Computed values

Calculations on a Ti(CH₃)Cl surface species on C54-TiSi₂(131) with Si and Ti in the outermost layer (axis lengths a < b < c) with RPBE//rev-vdW-DF2 (remark: the same calculation in rev-vdW-DF2 missed its lab check) yield a formation energy taking Ti(s), CH₄(g), HCl(g) and H₂(g) as the reference states of -2.28 eV.
Calculations on an yttrium–vacancy defect pair (Y_Zr–V_O) in ordered Hf₀.₅Zr₀.₅O₂ [Pc, monoclinic] (polar orthorhombic phase, Hf and Zr in alternate (001) planes, charge +2, spin 1/2, on the O site with 1 Hf and 2 Zr at a mean 2.11 Å, about C1 symmetry, nucleus: Hf with 7 O at 2.07 to 2.24 Å, 2.11 Å from the atom with the most spin) with PBEsol on HSE06 geometries (remark: the isotropic part lacks core polarization) yield a ¹⁷⁷Hf Fermi contact hyperfine interaction of -12.9 MHz and a ¹⁷⁷Hf dipolar HFC A_dip (A∥ = A_iso + 2A_dip) of -0.23 MHz.
With r²SCAN, we obtain for interstitial magnesium (Mgᵢ) in ZrSi₂ [Cmcm, orthorhombic] (remark: not checked against measurements) an E_sol(Mg) vs. bulk Mg of 3.25 eV.
Calculations on vacancy-mediated potassium diffusion in Ta₂N [P-31m, trigonal] (Ta-site substitutional–vacancy pair, vacancy also on the Ta site) with PBEsol on r2SCAN geometries (remark: not checked against measurements) yield a vacancy–solute binding energy, positive for attraction of 1.49 eV.
With r²SCAN, we obtain for Ru [Fm-3m] (in biaxial tension in (110), equal strains in the plane, free along its normal) a relative volume change at 0.8% biaxial strain of 1.2 % and a relative volume change at 2% biaxial strain of 2.9 %.
With r²SCAN, we obtain for an O atom (bonded to 3 In and 1 Ga; to 2 In and 1 Ga without the defect; 2.60 Å from the defect) at interstitial H (charge -1; as H on metal; nearest metals In at 1.9 Å, In at 2.0 Å, Ga at 3.2 Å, Ga at 3.2 Å and In at 3.5 Å) in amorphous ternary oxide containing indium and gallium in a mole ratio of 1 to 2 (remark: not checked against measurements; a learned potential made the glass; usually not the lowest form at this charge; includes a lasting rearrangement of the glass; without the cell's charged background, about 0.2 eV higher per unit of positive charge; with the core hole its sign may differ) an O 1s BE shift (initial state only) vs. mean O BE of the defect-free film of 0.15 eV and a change in the atom's initial-state O 1s binding energy on introducing the defect of 0.36 eV.
With r2SCAN on r2SCAN+rVV10 geometries, we obtain for a free-standing HfO₂ slab (parent phase: polar orthorhombic Pca21, orientation: (111), cation layers: 6) (polar axis along c, 1×2 supercell (90 Å²) with 2 OH⁻ adsorbed on the positive surface and 2 H⁺ on the negative surface, 2 Y substituting for Hf and 1 oxygen vacancy, dopants in the outermost cation layer of the negative polar surface) (remark: not checked against measurements) a doping reaction energy (reactant: bixbyite Y₂O₃, by-product: monoclinic HfO₂) of -0.690 eV per Y.
Calculations on a surface Zr atom (bonded to 6 O, and to Cl of the adsorbate; 1.6 Å below the adsorbate-free surface's top heavy atom) beside reacted SOCl2 (split into OS (on O and Zr), HCl (with H from the slab, on Zr) and Cl (on Zr)) on hydroxylated monoclinic ZrO2(-111), with 4.5 bridging OH per nm² (coverage 0.75 per nm²) with r2SCAN on r2SCAN+rVV10 geometries (remark: other products may be lower) yield a ground-state QTAIM charge of Zr of 2.62 e and a QTAIM charge of Zr in the presence of the core hole, including the hole's charge of 2.68 e.
Calculations on substitutional palladium on the hafnium site (Pd_Hf) in monoclinic HfO₂ [P2₁/c, monoclinic] (q = +1, S = 1/2, approximately C1 symmetry) with PBEsol on HSE06 geometries yield a N↑ − N↓ summed over all Hf atoms of -0.03 electrons, a N↑ − N↓ summed over all O atoms of 0.89 electrons and a N↑ − N↓ summed over all Pd atoms of 0.14 electrons.
Calculations on indium interstitial near the heterointerface of an amorphous HfO₂ film on amorphous In₃GaZn₂O₈ (5.3 Å into the amorphous HfO2 from interface 1, bonded to 6 O at charge +3, bonded to 1 Hf + 4 O at charge +1, Fermi level at the VBM of amorphous In3GaZn2O8, against tetragonal In) with r²SCAN (remark: one site in one model; includes a wider rearrangement of the stack; the defect moves or rebonds away from this site; not converged with the cell's size; not checked against measurements) yield a formation energy for a defect charge of +2 of 0.22 eV and a formation energy for a defect charge of +1 of 1.48 eV.
Calculations on oxygen interstitial near the heterointerface of an amorphous Al₂O₃ film on amorphous In₃GaZn₂O₈ (5.0 Å from interface 2 on the a-Al₂O₃ side, q = 0: 2 Al + 1 O neighbours, q = -2: 3 Al neighbours, EF = E_VBM(a-In₃GaZn₂O₈), O₂ molecule as reference) with r²SCAN (remark: one site in one model; its depth differs with its charge; not checked against measurements) yield a formation energy for a defect charge of -1 of 1.95 eV and a formation energy for a defect charge of -2 of 2.52 eV.
Calculations on an O atom (bonded to N) of intact adsorbed Co(CO)3(NO) on uncovered (111) face of iridium (areal coverage of 0.98 per square nanometer) with r2SCAN ΔSCF on r2SCAN+rVV10 geometries (remark: not checked against measurements; at best metastable, as a reacted form is lower; a charge-transfer final state, so the main line may lie higher) yield a ΔBE(O 1s) vs. O bonded to N in Co(CO)₃(NO)(g) (adsorbate-free surface work function Φ added) of -1.94 eV and an O 1s BE shift due to final-state effects, referenced to O bound to N in Co(CO)₃(NO) vapor (WF of the adsorbate-free surface added to the BE) of -2.74 eV.
With LDA on r2SCAN+rVV10 geometries, we obtain for a free-standing ZrO₂ slab (parent phase: polar orthorhombic Pca21, orientation: (111), cation layers: 6) (polar axis c, with 1 × (OH⁻ added on the positive face and H⁺ added on the negative face), doped with 1 Al for Zr and 1 interstitial H per 46 Å² cell, dopants in the outermost cation layer at the polarization's positive face) (remark: the same calculation in r2SCAN+rVV10 missed its lab check) an energy change on moving Al from the slab center to the given site (negative if downhill) of -1.239 eV per Al.
With r2SCAN+rVV10//rev-vdW-DF2, we obtain for the reaction CH3CHCH2* → CH3CHCH* + H* on Al/Ru-terminated RuAl(110) (remark: not checked against measurements; the slab's lower magnetic state isn't used) a reaction energy for separately adsorbed reactants and products of -0.32 eV.
Calculations on the added Y atom (originally bonded to 6 F) carrying 2 CH3 (the surface has 2 F fewer) on YF₃(010) carrying one additional YF₃ formula unit (surface unit cell of 1.66 nm²) with r2SCAN+rVV10 yield a Bader atomic charge of Y of 2.23 e, a total Bader charge of the ligands of -1.34 e, a distance the Y atom is displaced outwards of 0.04 Å, a shortest Y–surface bond length of 2.12 Å and a residual coordination number of the Y atom to the surface of 4.
Calculations on an H atom (of a hydroxyl; nearest O at 0.971 and 2.42 Å; its O has In at 2.22 Å (which has 5 O), Ga at 2.22 Å (6 O), In at 2.43 Å (6 O)) at interstitial H (charge +1; as a hydroxyl; nearest metals In at 2.6 Å, Ga at 2.6 Å, In at 2.7 Å, In at 2.8 Å and In at 3.5 Å) in amorphous ternary oxide containing indium and gallium in a mole ratio of 2 to 1 with HSE06 on r2SCAN geometries (remark: such values missed their lab check, which had only other elements; a learned potential made the glass) yield a ²H quadrupole coupling constant C_Q of 0.289 MHz and a quadrupole asymmetry parameter η of 0.01.
Calculations on an intermediate of the gas-phase ligand exchange Si(OCH3)4 + SiH3N(CH3)2 → Si(N(CH3)2)(OCH3)3 + SiH3OCH3 (S = 0, new bonds formed and old bonds not yet broken) with PBE0-D3(BJ)//ωB97X-D3(BJ) (remark: not checked against measurements) yield an enthalpy relative to the separated reactants at 298 K of 29.0 kJ/mol.
Calculations on an Al vacancy near the interface of Al2O3 on Al0.25Ga0.75N(0001) (0.8 Å into the Al0.25Ga0.75N from interface 1, the Ga face, (0001), of Al0.25Ga0.75N against Al2O3, at a site bonded to 3 N + 1 O) with HISS (remark: one site in one model; the same calculation in HSE06 missed its lab check) yield an E(-1/-2) − EV, with EV of Al₀.₂₅Ga₀.₇₅N of 2.38 eV and an E(-2/-3) − EV, with EV of Al₀.₂₅Ga₀.₇₅N of 2.90 eV.
Calculations on As at the Σ3 (110) twist grain boundary in bcc Mo (one solute atom per 0.84 nm²) with r²SCAN (remark: this method missed its lab check) yield a minimum segregation energy over all sites, relative to a substitutional site in bulk Mo (negative if bound) of -0.33 eV.
Calculations on P on F's site in CaF2 [Fm-3m] (with the pure elements as reservoirs) with HSE06 (remark: not checked against measurements) yield a favoured charge state with the Fermi energy at the middle of the band gap of 2 e and a formation energy E_f of the defect with charge +2 for a Fermi level at the top of the valence band of 0.35 eV.
With r²SCAN, we obtain for a freestanding (0001) thin film (t = 3.02 nm) of MoP [P-6m2, hexagonal] (19 atomic layers, Mo-terminated on both sides, ordered N adlayer of 5.5 atoms/nm² on the top surface, T = 300 K, transport along [11-20], projected onto atomic spheres) a ballistic conductance projected onto layer 12 from the top (P), normalised to the total of 0.5 %, a ballistic conductance projected onto layer 13 from the top (Mo), normalised to the total of 8.4 %, a ballistic conductance projected onto layer 14 from the top (P), normalised to the total of 0.5 %, a ballistic conductance projected onto layer 15 from the top (Mo), normalised to the total of 8.9 %, a ballistic conductance projected onto layer 16 from the top (P), normalised to the total of 0.5 % and a ballistic conductance projected onto layer 17 from the top (Mo), normalised to the total of 12.3 %.
Calculations on an O atom (neighbours Ga at 1.87 Å (which has 5 O), Ga at 1.96 Å (5 O), Ga at 1.99 Å (5 O)) in amorphous ternary oxide containing indium and gallium in a mole ratio of 1 to 5 (undefected host, quenched structure no. 4, broadening width 1 eV, energies corrected to reproduce the experimental peak in ZnO) with r2SCAN with a full core hole (remark: such values missed their lab check; a learned potential made the glass) yield an O K-edge absorption threshold (taken at a cross-section of 0.25 Mb) of 532.17 eV, a center of mass of the O K-edge XAS spectrum between 528 and 548 eV of 538.97 eV, an E_peak (O K-edge XAS, peak 1 of 3) of 534.2 eV, an E_peak (O K-edge XAS, 2nd of 3 peaks) of 540.0 eV and an O K-edge absorption peak energy (3rd of 3 peaks) of 547.1 eV.
With r2SCAN+rVV10, we obtain for the reaction Zr-O + NH3 → Zr-NH2 + H-O of one molecule with one Zr-O bond in amorphous Zr2Al2O7 (at one 2.03 Å bond picked for a low transition state and for a low product, with the attacked Zr bonded to 7 O, and the leaving O to 1 Al and 2 Zr at angles of 104° and 129° to the bond) (remark: barely checked against measurements; a learned potential made the glass; other bonds change too; probably about 0.2 eV too low, to judge by coupled cluster on molecules; the search is unsure in glasses with a metal; the attacked bond doesn't fully break) an ETS (vs. free gas + empty glass) of 1.08 eV.
With r²SCAN, we obtain for interstitial silver (Agᵢ) in zincblende GaAs (charge +1, atom: Ga with 4 As at 2.40 to 2.54 Å and 1 Ag at 2.62 Å, 2.6 Å from the defect) a Ga Bader charge q (ground state) of 0.63 e and a defect-induced change in the Bader charge on gallium of -0.04 e.
Calculations on substitutional palladium on the tantalum site (Pd_Ta) in TaC [Fm-3m, cubic] with r²SCAN (remark: not checked against measurements) yield a dissolution energy of Pd with elemental bulk Pd and Ta as reference states of 4.68 eV.
Calculations on interstitial O in amorphous InGaZnO4 (cooled at 270 K/ps) (at a site where it rests at charge 0 as a peroxide ion, with O bonded to Ga at 1.84 Å, Zn at 2.01 Å, and O bonded to In at 2.13 Å) with HSE06 (remark: a learned potential made the glass; not checked against measurements, and a related check on crystals missed; a single hole may be bound too weakly; one site in one model; a lower form of another sort isn't counted) yield a (1-/2-) defect level below the bottom of the conduction band of 1.54 eV and a (1-/2-) defect level above the top of the valence band of 0.78 eV.
With optB86b-vdW on r2SCAN geometries, we obtain for vacancy-mediated beryllium diffusion in TaN [P-6m2, hexagonal] (Ta-site substitutional–vacancy pair, vacancy also on the Ta site) (remark: not checked against measurements; a structure wasn't relaxed in its final electronic state; activation energies built on it missed their lab check) an energy barrier for migration parallel to [001] of 2.96 eV, an upper limit on the migration energy for diffusion in all three dimensions of 3.44 eV and an E_saddle,max (solute hops) − E_min (solute–vacancy pair) of 2.96 eV.
With PBEsol on HSE06 geometries, we obtain for a copper–vacancy defect pair (Cu_Zn–V_O) in B4 ZnO (charge 0, spin 1/2, about Cs symmetry, nucleus: Zn with 3 O at 2.01 Å, 3.03 Å from the atom with the most spin, mean of 2 alike) (remark: this charge is never the stable one; not a gapped ground state in this method; the isotropic part lacks core polarization) an a_iso(⁶⁷Zn) of 35.9 MHz and a Zn-67 anisotropic HFCC A_dip (A∥ = A_iso + 2A_dip) of -0.98 MHz.
With PBEsol, we obtain for Mg-doped polar orthorhombic Hf₀.₂₅Zr₀.₇₅O₂ (Pca2₁) with Mg on 3.12% of cation sites and charge-compensating vacancies on 1.56% of O sites (zero stress, single Zr₂₄Hf₇MgO₆₃ SQS, lowest-energy unconstrained switching path found, 32 f.u. reversed) (remark: not checked against measurements; its saddle is one of uniform reversal) a ΔEsw (switching barrier) of 33.2 meV per formula unit.
With ωB97M-V//r2SCAN+rVV10 with a CCSD(T) cluster correction, we obtain for the etch step (*O)SiF3 + HF(g) + H2O(g) → *OH + H2O(g) + SiF4(g) (HF breaking the last Si-O back bond, with H2O as the proton's relay; once the site has reacted with 1 HF) on amorphous SiO2 with 4.1 OH per nm² (at a site where one Si atom starts bonded to F at 1.56, F at 1.57, F at 1.57, O at 1.59 Å, 1.45 nm² cell) (remark: r2SCAN+rVV10 missed its lab check on barriers; a barrierless path may exist; one patch of a glass that a learned potential made; one site of one small amorphous model; the surface is metastable, as it has a lower form) an activation energy of the reverse reaction, measured from the adsorbed products of 0.32 eV.
Calculations on SiMe3(NMe2) adsorbed on AlN(0001), with three F for every four top Al atoms (coverage 1.00 × 10¹⁴ cm⁻², molecular state) with r2SCAN+rVV10 (remark: the slab has an unscreened polarization field; a bond of the surface opens) yield a net atoms-in-molecules (Bader) charge on the adsorbate of 0.10 e and a vacuum level shift upon adsorption of -0.41 eV.
Calculations on the ligand transfer F* + AlCl(CH3)2 → CH3* + AlFCl(CH3), which hands CH3 to a top In atom (originally bonded to 6 F; already with 2 CH3 in place of as many F) on InF3(01-12) (1.17 nm² cell) with RPBE//r2SCAN+rVV10 (remark: not checked against measurements) yield an adsorption energy before reaction (negative if bound) of -1.40 eV.